Computed values

| Formula | Space group | Theory | Volume [Å³ per atom] |
|---|---|---|---|
| Hf3TaGaSi | C2, #5 | r2SCAN | 18.2 |
| Zn2Sc2S5 | Cc, #9 | r2SCAN+rVV10 | 20.4 |
| Zn2In2Se5 | Pc, #7 | r2SCAN+rVV10 | 25.4 |
| Sr4SnRuO8 | P4/mmm | r2SCAN | 14.3 |
| CsTiTe2 | R-3m, #166 | r2SCAN | 34.3 |
| CaTa2Ni4 | I4/mmm | r2SCAN | 15.3 |
| double perovskite Ba2InNbO6 | - | r2SCAN | 14.3 |
| BaTi3Ga5 | Pmm2, #25 | r2SCAN | 20.1 |